Simulation summary

(101) surface of α-cristobalite SiO$_{2}$ with a single-silanol density of 4.9 nm⁻², N atom (in CH5GaN; bonded to 2 H and Ga; accepting an H bond from O) of the adsorbed product of the step O-GaMe2* + NH3 → O-GaMe(NH2)* + CH4 (earlier: GaMe3 binds at O-H and loses Me as CH4), surface coverage 0.61 nm⁻² / HSE06 ΔSCF on r2SCAN+rVV10 geometries (remark: its lab check passed, but had no case like this; the product may have lower forms) / N 1s binding energy (referenced to the vacuum level of the adsorbate-free surface, calibrated to one measured line): 404.49 eV
bare, distorted (100) surface of cubic TaN, surface N atom (bonded to 5 Ta, and to Si of the adsorbate; 0.5 Å below the adsorbate-free surface's top heavy atom) beside intact adsorbed trisilylamine, surface coverage 0.65 nm⁻² / RPBE ΔSCF on r2SCAN+rVV10 geometries (remark: its lab check passed, but had no case like this; the thin slab distorts; the surface is metastable, as it has a lower form; the slab is probably too thin, so it may be 0.4 eV off; at best metastable, as a reacted form is lower; a bond of the surface opens) / BE(N 1s) relative to the Fermi edge with single-line experimental calibration: 398.02 eV / N 1s relative binding energy (substrate line set to zero): -0.43 eV
Ru(0001), with a quarter layer of O in hcp hollows (2×2), N atom (bonded to 2 C and Hf; N-C 1.45 to 1.46 Å, N-Hf 2.06 Å) of intact adsorbed Hf(NEt2)4, coverage 0.57 per nm² / r2SCAN ΔSCF on r2SCAN+rVV10 geometries (remark: its lab check passed, but had no case like this; a charge-transfer final state, so the main line may lie higher) / BE(N 1s) relative to the Fermi edge with single-line experimental calibration: 397.05 eV
hydroxylated monoclinic ZrO2(001), with 7.5 bridging OH per nm², N atom (in C4H13HfN2O; bonded to 2 C and Hf; one of 2 alike) of the adsorbed product of the step O-Hf(NMe2)3* + H2O → O-Hf(NMe2)2(OH)* + HNMe2 (earlier: Hf(NMe2)4 binds at O-H and loses NMe2 as HNMe2), coverage 0.93 per nm² / r2SCAN ΔSCF on r2SCAN+rVV10 geometries (remark: its lab check passed, but had no case like this; the product may have lower forms) / N 1s binding energy (referenced to the vacuum level of the adsorbate-free surface, calibrated to one measured line): 402.34 eV
bare β-Si3N4(10-10), surface N atom (bonded to 3 Si; 2.1 Å below the adsorbate-free surface's top heavy atom) beside intact adsorbed acetic acid, coverage 0.76 per nm² / PBEsol ΔSCF on r2SCAN+rVV10 geometries (remark: its lab check passed, but had no case like this; at best metastable, as a reacted form is lower; a bond of the surface opens) / N 1s binding energy (referenced to the vacuum level of the adsorbate-free surface, calibrated to one measured line): 403.17 eV / N 1s relative binding energy (substrate line set to zero): -0.49 eV
clean AlN(10-10) surface, surface N atom (bonded to H and 3 Al; level with the adsorbate-free surface's top heavy atom) beside reacted AsH3 (split into AsH2 (on Al) and H (on N)), surface coverage 1.08 nm⁻² / r2SCAN ΔSCF on r2SCAN+rVV10 geometries (remark: its lab check passed, but had no case like this; other products may be lower) / N 1s binding energy (referenced to the vacuum level of the adsorbate-free surface, calibrated to one measured line): 402.81 eV / N 1s relative binding energy (substrate line set to zero): 1.70 eV / N 1s CLS in the initial-state approximation, relative to the substrate peak: 1.12 eV / N 1s final-state shift vs. the substrate line: 0.58 eV
hydroxyl-covered anatase TiO$_{2}$(001) with a terminal OH density of 4.7 × 10¹⁴ cm⁻², N atom (in C6H16N, which has no bond to the surface; bonded to H and 3 C; donating an H bond to O) of reacted NEt3 (turned into C6H16N (with H from the slab, with no bond to the surface)), surface coverage 0.78 nm⁻² / r2SCAN ΔSCF on r2SCAN+rVV10 geometries (remark: the real surface's full reconstruction is left out; other products may be lower) / N 1s binding energy (referenced to the vacuum level of the adsorbate-free surface, calibrated to one measured line): 407.21 eV
pristine monoclinic HfO$_{2}$(001), N atom (in C4H13N2Si; bonded to 2 C and Si, and to Hf of the surface) of reacted SiH(NMe2)3 (split into C4H13N2Si (on Hf and O) and C2H6N (on Hf)), surface coverage 0.95 nm⁻² / HSE06 ΔSCF on r2SCAN+rVV10 geometries (remark: its lab check passed, but had no case like this; the surface is metastable, as it has a lower form; other products may be lower) / N 1s binding energy (referenced to the vacuum level of the adsorbate-free surface, calibrated to one measured line): 404.55 eV
bare TiN(100), surface N atom (bonded to 5 Ti, and to W of the adsorbate; level with the adsorbate-free surface's top heavy atom) beside the adsorbed product of the step W(NtBu)2(NMe2)2 → W(NtBu)2(NMe2)* + NMe2*, coverage 0.86 per nm² / RPBE ΔSCF on r2SCAN+rVV10 geometries (remark: its lab check passed, but had no case like this; the product may have lower forms) / BE(N 1s) relative to the Fermi edge with single-line experimental calibration: 397.72 eV / N 1s relative binding energy (substrate line set to zero): 0.50 eV
Si(100)-p(2×2) (clean, buckled dimers), N atom (in C12H29N3Ta; bonded to 2 C and Ta; one of 2 alike) of reacted Ta(NtBu)(NEt2)3 (split into C12H29N3Ta (on Si) and C4H10N (on Si)), surface coverage 0.42 nm⁻² / PBEsol ΔSCF on r2SCAN+rVV10 geometries (remark: its lab check passed, but had no case like this; other products may be lower) / N 1s binding energy (referenced to the vacuum level of the adsorbate-free surface, calibrated to one measured line): 403.72 eV